DFT results

crystal	space group	method	remark	excess enthalpy over a mechanical mixture of Cm In<sub>4</sub>BP<sub>5</sub> and Cm Al<sub>4</sub>BP<sub>5</sub> [meV atom⁻¹]
In<sub>2</sub>Al<sub>2</sub>BP<sub>5</sub>	#8	rSCAN	doubtful: it includes the strain energy of another functional's geometry	7.447